Computed values

zirconium triiodide (Pmmn, no. 59); an independent-particle absorption spectrum (r2SCAN+rVV10, shifted to HSE06's gap); computed energy of the absorption threshold above the fundamental gap: 0.29 eV; refractive-index anisotropy at 589 nm: 1.138; n(589 nm): 1.62
fergusonite lanthanum niobate (C2/c, no. 15); an independent-particle absorption spectrum (r2SCAN, shifted to HSE06's gap); computed energy of the absorption threshold above the fundamental gap: 0.09 eV; refractive-index anisotropy at 589 nm: 0.089; n(589 nm): 2.12 [experiment: refractive index 2.094 (fergusonite, single crystal, middle principal value)]
Ga1 La5 O17 Ti4 (Pnnm, no. 58); an independent-particle absorption spectrum (r2SCAN, shifted to HSE06's gap); computed energy of the absorption threshold above the fundamental gap: 0.34 eV; refractive-index anisotropy at 589 nm: 0.037; n(589 nm): 2.22
Cd2TiNbO6 (R-3), gap: HSE06, wavelength: 589, thickness: 500; an independent-particle absorption spectrum (r2SCAN, shifted to HSE06's gap); computed energy of the absorption threshold above the fundamental gap: 0.05 eV; n(589 nm): 2.32; refractive-index anisotropy at 589 nm: 0.070
O6 Po1 Ti2 (Pbcn, no. 60), gap: HSE06, wavelength: 589, thickness: 500; an independent-particle absorption spectrum (r2SCAN, shifted to HSE06's gap); computed energy of the absorption threshold above the fundamental gap: 0.16 eV; n(589 nm): 2.61; refractive-index anisotropy at 589 nm: 0.156
inverse spinel nickel manganite (P4122, no. 91), gap: HSE06, wavelength: 589, thickness: 500; an independent-particle absorption spectrum (r2SCAN+U, shifted to HSE06's gap); computed energy of the absorption threshold above the fundamental gap: 0.32 eV; n(589 nm): 2.93; refractive-index anisotropy at 589 nm: 0.039
Br6 H8 Mg2 O8 Zn3 (P-1, no. 2); an independent-particle absorption spectrum (r2SCAN+rVV10, shifted to HSE06's gap); computed energy of the absorption threshold above the fundamental gap: 0.09 eV; refractive-index anisotropy at 589 nm: 2.352; n(589 nm): 2.71
Ga2As2HBr (R3m); an independent-particle absorption spectrum (r2SCAN+rVV10, shifted to HSE06's gap); computed energy of the absorption threshold above the fundamental gap: 0.04 eV; refractive-index anisotropy at 589 nm: 0.537; n(589 nm): 2.99
Li2Ca7Mg12P12S2 (P3m1), gap: G0W0, wavelength: 589, thickness: 500; an independent-particle absorption spectrum (r2SCAN, shifted to G0W0's gap); computed energy of the absorption threshold above the fundamental gap: 1.67 eV; n(589 nm): 2.59; refractive-index anisotropy at 589 nm: 0.037
Hf1 O3 Rb2 (P21, no. 4), gap: HSE06, wavelength: 470, thickness: 500; an independent-particle absorption spectrum (r2SCAN, shifted to HSE06's gap); computed energy of the absorption threshold above the fundamental gap: 0.70 eV; n(470 nm): 1.72; refractive-index anisotropy at 470 nm: 0.032
Ba4 Bi1 O12 Sb1 Zr2 (R3, no. 146); an independent-particle absorption spectrum (r2SCAN, shifted to HSE06's gap); computed energy of the absorption threshold above the fundamental gap: 0.06 eV; refractive-index anisotropy at 589 nm: 0.020; n(589 nm): 2.15
Ca1 Li2 S4 Si4 (P-3m1, no. 164); an independent-particle absorption spectrum (r2SCAN+rVV10, shifted to HSE06's gap); computed energy of the absorption threshold above the fundamental gap: 0.05 eV; refractive-index anisotropy at 589 nm: 0.180; n(589 nm): 2.79
Ga8 In4 Li6 S5 Se12 Zn2 (P3m1, no. 156); an independent-particle absorption spectrum (r2SCAN, shifted to HSE06's gap); computed energy of the absorption threshold above the fundamental gap: 0.30 eV; refractive-index anisotropy at 589 nm: 0.017; n(589 nm): 2.77
gamma-indium monoselenide; an independent-particle absorption spectrum (r2SCAN+rVV10, shifted to HSE06's gap); computed energy of the absorption threshold above the fundamental gap: 0.10 eV; refractive-index anisotropy at 589 nm: 0.102; n(589 nm): 3.00
WTe2 (P63/mmc); an independent-particle absorption spectrum (r2SCAN, shifted to HSE06's gap); computed energy of the absorption threshold above the fundamental gap: 0.52 eV; refractive-index anisotropy at 589 nm: 0.691; n(589 nm): 4.72
Rb3MgTiBr9 (P-31m); an independent-particle absorption spectrum (r2SCAN, shifted to HSE06's gap); computed energy of the absorption threshold above the fundamental gap: 0.11 eV; refractive-index anisotropy at 589 nm: 0.014; n(589 nm): 2.02
As2 I12 Mg3 (P2/m, no. 10); an independent-particle absorption spectrum (r2SCAN, shifted to HSE06's gap); computed energy of the absorption threshold above the fundamental gap: 0.21 eV; refractive-index anisotropy at 589 nm: 0.229; n(589 nm): 2.54
VWO4 (P-1), gap: HSE06, wavelength: 633, thickness: 200; an independent-particle absorption spectrum (r2SCAN+U, shifted to HSE06's gap); computed energy of the absorption threshold above the fundamental gap: 0.14 eV; n(633 nm): 2.48; refractive-index anisotropy at 633 nm: 0.482
Cu2 Ge2 H1 I3 (P3m1, no. 156); an independent-particle absorption spectrum (r2SCAN, shifted to HSE06's gap); computed energy of the absorption threshold above the fundamental gap: 0.01 eV; refractive-index anisotropy at 589 nm: 0.100; n(589 nm): 2.74
Ge19 S22 (Amm2, no. 38); an independent-particle absorption spectrum (r2SCAN+D4, shifted to HSE06's gap); computed energy of the absorption threshold above the fundamental gap: 0.11 eV; refractive-index anisotropy at 589 nm: 0.104; n(589 nm): 2.58
Be1 In1 K1 S4 Si1 (C2, no. 5); an independent-particle absorption spectrum (r2SCAN, shifted to HSE06's gap); computed energy of the absorption threshold above the fundamental gap: 0.27 eV; refractive-index anisotropy at 589 nm: 0.132; n(589 nm): 2.35
ordered Hg0.2Zn0.8Te (R3m, no. 160); an independent-particle absorption spectrum (r2SCAN, shifted to HSE06+D3's gap); computed energy of the absorption threshold above the fundamental gap: 0.10 eV
ordered Ga0.75Al0.25Sb (I-42m, no. 121); an independent-particle absorption spectrum (r2SCAN+rVV10, shifted to G0W0's gap); computed energy of the absorption threshold above the fundamental gap: 0.11 eV; refractive-index anisotropy at 589 nm: 0.006; n(589 nm): 4.55
Ir1 S2 Se1 Y1 (Pnma, no. 62), gap: HSE06, wavelength: 800, thickness: 500; an independent-particle absorption spectrum (r2SCAN, shifted to HSE06's gap); computed energy of the absorption threshold above the fundamental gap: 0.19 eV; n(800 nm): 3.63; refractive-index anisotropy at 800 nm: 0.502